Within HSE06 (partly with r²SCAN force constants) + T-matrix and Boltzmann transport, a S-for-As substitution in zinc-blende AlAs (q = +1, n_def = 1 × 10²⁰ cm⁻³, no scattering by free carriers) (remark: the same calculation in r2SCAN missed its lab check on dopants that give free carriers) is found to have a lattice thermal conductivity κL at room temperature in the mass-only approximation for defect scattering of 66.9 W/m-K.

Within HSE06 (partly with r²SCAN force constants) + T-matrix and Boltzmann transport, H on P's site in zinc-blende AlP (F-43m) (neutral, H relaxed off the site, like an interstitial beside a vacancy, 1e20 defects/cm³) (remark: the same calculation in r2SCAN missed its lab check) is found to have a κL (300 K, boundary MFP 20 nm) of 9.82 W/m-K, a κL (300 K, boundary MFP 100 nm) of 17.5 W/m-K and a κL (300 K, boundary MFP 1000 nm) of 26.8 W/m-K.

Within r²SCAN + T-matrix and Boltzmann transport, a Ge-for-C substitution in 4H-SiC (polytype 4H, site C_h, defect charge q = 0, defect conc. 1E20/cm3, directional avg.) (remark: this method missed its lab check) is found to have a lattice thermal conductivity κL at room temperature in the mass-only approximation for defect scattering of 201 W/m-K and a κL (300 K, defect IFC perturbation only) of 307 W/m-K.

Within HSE06 (partly with r²SCAN force constants) + T-matrix and Boltzmann transport, a P-for-O substitution in α-BeO (direction-averaged, q = -1, n_def = 1e20 cm⁻³, carrier-phonon scattering not included) (remark: the same calculation in r2SCAN missed its lab check on dopants that give free carriers; the defect's scattering is probably a little low; the change in the bonds probably reaches beyond the atoms calculated) is found to have a κL (300 K, boundary MFP 20 nm) of 42.7 W/m-K, a κL (300 K, boundary MFP 100 nm) of 88.8 W/m-K and a κL (300 K, boundary MFP 1000 nm) of 142 W/m-K.

A Mg-for-Ga substitution in β-Ga₂O₃ (#12) (octahedrally coordinated Ga site, q = -1, defect density 1e20 cm⁻³, without phonon-carrier scattering, orientation-averaged) was studied in PBEsol (partly with r²SCAN force constants) + T-matrix and Boltzmann transport (remark: the same calculation in r2SCAN missed its lab check on dopants that give free carriers), where its lattice thermal conductivity κL at room temperature in the mass-only approximation for defect scattering equals 16.5 W/m-K.

Within HSE06 (partly with r²SCAN force constants) + T-matrix and Boltzmann transport, a Rh-for-Mg substitution in B1 MgO (q = +1, n_def = 1 × 10²⁰ cm⁻³, no scattering by free carriers) (remark: the same calculation in r2SCAN missed its lab check on dopants that give free carriers) is found to have a lattice thermal conductivity κL at room temperature in the mass-only approximation for defect scattering of 44.9 W/m-K.

Within PBEsol (partly with r²SCAN force constants) + T-matrix and Boltzmann transport, Te at a substitutional site in diamond (C) (defects of charge +2, ignoring scattering from mobile carriers) (remark: the same calculation in r2SCAN missed its lab check on dopants that give free carriers; rough, as it's largely extrapolated to long waves; from a small supercell, whose images affect the defect strongly) is found to have a 300 K lattice thermal conductivity at a defect density of 1E21 cm-3 of 109 W/m-K.

Within PBEsol (partly with r²SCAN force constants) + T-matrix and Boltzmann transport, a Ru-for-Al substitution in α-Al₂O₃ (direction-averaged, q = -1, n_def = 1e20 cm⁻³, carrier-phonon scattering not included) (remark: the same calculation in r2SCAN missed its lab check on dopants that give free carriers; the defect's scattering is probably a little low) is found to have a κL (300 K, defect IFC perturbation only) of 31.4 W/m-K.

Within PBEsol (partly with r²SCAN force constants) + T-matrix and Boltzmann transport, a Na-for-In substitution in ZnInGaO₄ (#160) (ordered structure, charge state -2, phonon-carrier scattering neglected, defect concentration 1×10²⁰ cm⁻³, directionally averaged) (remark: the same calculation in r2SCAN missed its lab check on dopants that give free carriers; the defect's scattering is probably a little low; the change in the bonds probably reaches beyond the atoms calculated; the real, disordered material conducts heat much less well) is found to have a κL (300 K, defect IFC perturbation only) of 18.6 W/m-K.

Within PBEsol (partly with r²SCAN force constants) + T-matrix and Boltzmann transport, a C-for-As substitution in zinc-blende InAs (q = -1, n_def = 1 × 10²⁰ cm⁻³, no scattering by free carriers) (remark: the same calculation in r2SCAN missed its lab check on dopants that give free carriers; the host's gap nearly or wholly closes in this functional) is found to have a lattice thermal conductivity κL at room temperature in the mass-only approximation for defect scattering of 18.5 W/m-K.

A K-for-Ga substitution in cubic GaAs (defect charge -2, K in a relaxed off-site position, scattering by free carriers excluded, 1e20 defects per cm³) was studied in HSE06 (partly with r²SCAN force constants) + T-matrix and Boltzmann transport (remark: the same calculation in r2SCAN missed its lab check on dopants that give free carriers; the defect's scattering is probably a little low; from a small supercell, whose images affect the defect strongly; rough, as an atom is too loosely held to be harmonic), where its κL (300 K, defect IFC perturbation only) equals 16.7 W/m-K.

A Cu interstitial defect in diamond-cubic Ge (#227) (q = +1, n_def = 1 × 10²⁰ cm⁻³, no scattering by free carriers) was studied in r²SCAN + T-matrix and Boltzmann transport (remark: this method missed its lab check on dopants that give free carriers; rough, as an atom is too loosely held to be harmonic), where its lattice thermal conductivity at room temperature with defect scattering from force-constant changes only (defect mass neglected) equals 47.1 W/m-K.

Within HSE06 (partly with r²SCAN force constants) + T-matrix and Boltzmann transport, V on In's site in zinc-blende InP (F-43m) (neutral, 2 unpaired electrons, 1e20 defects/cm³) (remark: the same calculation in r2SCAN missed its lab check; leaves out scattering by the defect's spin or reorientation) is found to have a lattice thermal conductivity κL at room temperature in the mass-only approximation for defect scattering of 44.7 W/m-K and a κL (300 K, defect IFC perturbation only) of 50.9 W/m-K.

Within HSE06 (partly with r²SCAN force constants) + T-matrix and Boltzmann transport, a Mg-for-Ga substitution in zinc-blende GaP (#216) (q = -1, n_def = 1 × 10²⁰ cm⁻³, no scattering by free carriers) (remark: the same calculation in r2SCAN missed its lab check on dopants that give free carriers; the defect's scattering is probably a little low) is found to have a κL (300 K, boundary MFP 20 nm) of 7.32 W/m-K, a κL (300 K, boundary MFP 100 nm) of 17.3 W/m-K and a κL (300 K, boundary MFP 1000 nm) of 37.1 W/m-K.

A Li interstitial defect in α-GaN (direction-averaged, q = +1, n_def = 1e20 cm⁻³, carrier-phonon scattering not included) was studied in r²SCAN + T-matrix and Boltzmann transport (remark: this method missed its lab check on dopants that give free carriers; the defect's scattering is probably a little low), where its lattice thermal conductivity at room temperature with defect scattering from force-constant changes only (defect mass neglected) equals 164 W/m-K.

Within r²SCAN + T-matrix and Boltzmann transport, a Fe interstitial defect in c-BAs (uncharged, 2 unpaired e⁻) (remark: this method missed its lab check; leaves out scattering by the defect's spin or reorientation) is found to have a lattice thermal conductivity κL (300 K, 1e17 defects/cm³) of 1410 W/m-K, a 300 K lattice thermal conductivity at a defect density of 1E18 cm-3 of 1120 W/m-K, a phonon thermal conductivity at room temperature and a defect density of 1 × 10¹⁹ cm⁻³ of 467 W/m-K, a phonon thermal conductivity at room temperature and a defect density of 1 × 10²⁰ cm⁻³ of 144 W/m-K and a 300 K lattice thermal conductivity at a defect density of 1E21 cm-3 of 59.2 W/m-K.

Within PBEsol (partly with r²SCAN force constants) + T-matrix and Boltzmann transport, an As interstitial defect in β-Si₃N₄ (defect charge +2, spin moment 1 μB, scattering by free carriers excluded, direction-averaged) (remark: the same calculation in r2SCAN missed its lab check on dopants that give free carriers; the defect's scattering is probably a little low; leaves out scattering by the defect's spin or reorientation; this method makes the pure crystal's conductivity far too high; rough, as an atom is too loosely held to be harmonic) is found to have a lattice thermal conductivity κL (300 K, 1e17 defects/cm³) of 163 W/m-K, a 300 K lattice thermal conductivity at a defect density of 1E18 cm-3 of 161 W/m-K, a phonon thermal conductivity at room temperature and a defect density of 1 × 10¹⁹ cm⁻³ of 149 W/m-K, a phonon thermal conductivity at room temperature and a defect density of 1 × 10²⁰ cm⁻³ of 98.5 W/m-K and a 300 K lattice thermal conductivity at a defect density of 1E21 cm-3 of 32.8 W/m-K.

A Pd-for-Ge substitution in zinc-blende Ge₀.₅Si₀.₅ (ordered cell, neutral defect density 1e20 cm⁻³) was studied in PBEsol (partly with r²SCAN force constants) + T-matrix and Boltzmann transport (remark: the same calculation in r2SCAN missed its lab check; rough, as its electronic state depends on the k-points; the real, disordered material conducts heat much less well; the force constants are rough), where its κL (300 K, boundary MFP 20 nm) equals 6.54 W/m-K, its κL (300 K, boundary MFP 100 nm) equals 11.7 W/m-K and its κL (300 K, boundary MFP 1000 nm) equals 16.1 W/m-K.

Within PBEsol (partly with r²SCAN force constants) + T-matrix and Boltzmann transport, Ge on Ga's site in zinc-blende GaSb (F-43m) (charge +1, no free-carrier scattering, 1e20 defects/cm³) (remark: the same calculation in r2SCAN missed its lab check on dopants that give free carriers; the change in the bonds probably reaches beyond the atoms calculated; the host's gap nearly or wholly closes in this functional) is found to have a lattice thermal conductivity κL at room temperature in the mass-only approximation for defect scattering of 29.9 W/m-K.

Within r²SCAN + T-matrix and Boltzmann transport, a P-for-Zn substitution in wurtzite ZnO (q = +3, n_def = 1 × 10²⁰ cm⁻³, no scattering by free carriers) (remark: this method missed its lab check on dopants that give free carriers; the defect's scattering is probably a little low) is found to have a κL (⊥ c, 300 K) of 22.5 W/m-K and a phonon thermal conductivity parallel to the c-axis at room temperature of 24.3 W/m-K.

B on Hf's site in monoclinic HfO2 (P21/c) (charge -1, B relaxed off the site, like an interstitial beside a vacancy, no free-carrier scattering, 1e20 defects/cm³, averaged over directions) was studied in PBEsol (partly with r²SCAN force constants) + T-matrix and Boltzmann transport (remark: the same calculation in r2SCAN missed its lab check on dopants that give free carriers; the defect's scattering is probably a little low; the host's anharmonic force constants fit less well than usual), where its κL (300 K, boundary MFP 20 nm) equals 4.38 W/m-K, its κL (300 K, boundary MFP 100 nm) equals 6.37 W/m-K and its κL (300 K, boundary MFP 1000 nm) equals 8.66 W/m-K.

Within HSE06 (partly with r²SCAN force constants) + T-matrix and Boltzmann transport, Al on Ge's site in rutile GeO2 (P42/mnm) (charge -1, no free-carrier scattering, 1e20 defects/cm³) (remark: the same calculation in r2SCAN missed its lab check on dopants that give free carriers; the defect's scattering is probably a little low) is found to have a κL (⊥ c, 300 K) of 41.0 W/m-K and a phonon thermal conductivity parallel to the c-axis at room temperature of 64.8 W/m-K.

A H-for-N substitution in wurtzite AlN (#186) (q = +2, n_def = 1 × 10²⁰ cm⁻³, no scattering by free carriers) was studied in r²SCAN + T-matrix and Boltzmann transport (remark: this method missed its lab check on dopants that give free carriers; the defect's scattering is probably a little low), where its κL (⊥ c, 300 K) equals 170 W/m-K and its phonon thermal conductivity parallel to the c-axis at room temperature equals 154 W/m-K.

Y on Sn's site in rutile SnO2 (P42/mnm) (charge -1, no free-carrier scattering, 1e20 defects/cm³, averaged over directions) was studied in HSE06 (partly with r²SCAN force constants) + T-matrix and Boltzmann transport (remark: the same calculation in r2SCAN missed its lab check on dopants that give free carriers; the defect's scattering is probably a little low), where its κL (300 K, boundary MFP 20 nm) equals 11.2 W/m-K, its κL (300 K, boundary MFP 100 nm) equals 20.7 W/m-K and its κL (300 K, boundary MFP 1000 nm) equals 32.5 W/m-K.